Calculated properties

Crystal	Symmetry	Case	Functional	Remark	Result
β-Ga₂O₃	-	Be–F defect pair (Be_Ga–F_O), q = 0, Ga (4-fold) and O (3-fold) sites, Cs symmetry	RPBE at r2SCAN's lattice	-	average distance between the defect Be atom and 3 neighboring O atoms 1.605 Å; average distance between the defect F atom and 2 neighboring Ga atoms 2.105 Å
the reaction Al(CH3)* → Al* + CH3* on Al/Rh-terminated RhAl(110) precovered with 15.8 Al per nm²	-	1.01 nm² cell	RPBE//rev-vdW-DF2	the surface itself rearranges	intrinsic activation energy of the surface step, from the adsorbed reactant 0.91 eV; reverse activation barrier from the separately adsorbed products 0.64 eV
NbAl₃	I4/mmm	vacancy-mediated migration of Sb, replacing aluminum, with an aluminum-site vacancy as its partner	RPBE on r2SCAN geometries	not checked against measurements; activation energies built on it missed their lab check	in-plane migration barrier, (001) plane 1.06 eV; E_m (3D), upper bound 1.90 eV; energy of the highest solute–vacancy exchange transition state above the lowest-energy solute–vacancy pair 1.01 eV
product complex of the gas-phase protolysis Zr(N(CH₃)₂)4 + HCl → Zr(N(CH₃)₂)3Cl + HN(CH₃)₂	-	spin singlet	ωB97X-D3(BJ)	-	scissile Zr–N bond distance 2.52 Å; Mayer bond order of the Zr–N bond broken in the reaction 0.26; scissile H–Cl bond distance 3.03 Å; Mayer bond order of the H–Cl bond broken in the reaction 0.00; separation of the zirconium and chlorine atoms between which the reaction forms a bond 2.45 Å; bond order (Mayer) of the Zr–Cl bond formed on going from reactants to products 0.93
rock-salt AlN co-doped with 25 at.% Zn and 25 at.% Ge (cation basis)	-	stress-free, Al₂₄Zn₁₂Ge₁₂N₄₈ SQS supercell, one configuration	HSE06 on r2SCAN+rVV10 geometries	the same calculation in r2SCAN+rVV10 missed its lab check	total energy relative to the wurtzite structure 576.9 meV per formula unit
gas-phase ion-pair formation e⁻ + Cu(Me-amd)2 → Cu(Me-amd)⁺ + Me-amd⁻ + e⁻	-	Me-amd: N,N'-dimethylacetamidinato	ωB97M-V//ωB97X-D3(BJ)	not checked against measurements	thermochemical threshold at 0 K 7.91 eV
Ru(0001) with 1 ML of H in fcc sites	-	C atom (bonded to 2 F, and to 2 Ru of the surface) of intact adsorbed CF2, coverage 0.99 × 10¹⁴ cm⁻²	r2SCAN+rVV10	at best metastable, as a reacted form is lower; a bond of the surface opens	distance from C to its nearest bonded F neighbour 1.35 Å; maximum bond distance r_max(C–F) 1.37 Å; shortest C–Ru_surf bond distance 2.05 Å; d_max(C–Ru) to the surface 2.08 Å; height above the topmost non-hydrogen atom of the adsorbate-free surface 1.8 Å
Cu(CF3C(O)CC(CF3)O)(cod) adsorbed on Al/Cu-terminated θ-CuAl2(101)	-	cod: 1,5-cyclooctadiene	rev-vdW-DF2	this method missed its lab check; some starts fell apart, so it may be short-lived	formation energy E_f with respect to solid copper and gaseous CH₄, H₂O, HF and H₂ 16.52 eV
a single Ag adatom on Re(0001)	-	-	r2SCAN+rVV10	this method missed its lab check on barriers	hopping barrier along the easiest diffusion direction 0.115 eV
gas-phase oxidative addition of Cl₂ to PtCl₂(CO)₂ to form PtCl₄(CO)₂	-	-	ωB97M-V//ωB97X-D3(BJ)	this method missed its lab check on transition metals' reaction enthalpies; the path may end in a higher isomer of the product	ΔH of reaction at 298 K -16.3 kJ mol⁻¹; Gibbs free energy of reaction at 100 °C and 1 bar 45.9 kJ mol⁻¹; Gibbs free energy of reaction at 200 °C and 1 bar 62.9 kJ mol⁻¹; Gibbs free energy of reaction at 300 °C and 1 bar 79.8 kJ mol⁻¹; Gibbs free energy of reaction at 400 °C and 1 bar 96.5 kJ mol⁻¹
bare TiC(100)	-	ordered monolayer of the carboxylic acid C7H6O2 (R-COOH → RCOO* + ½ H2, R = phenyl), 3.57 molecules per nm², 1 per cell	r2SCAN+rVV10 on rev-vdW-DF2 geometries	this kind of calculation missed its lab check; such changes were mostly too negative	WF shift vs. uncoated substrate -0.76 eV
(2×1) reconstruction of clean Si(001)	-	reaction SiH3Cl(g) → SiH2Cl* + H* (dissociative adsorption) at facing atoms of two dimer rows (bare Si and bare Si), 2.36 nm² surface cell	rev-vdW-DF2//r2SCAN+rVV10	r2SCAN+rVV10 missed its lab check on barriers	E(TS) − E(adsorbed reactants) 0.14 eV; effective barrier (largest climb from any state to a later one along the reaction path) 0.14 eV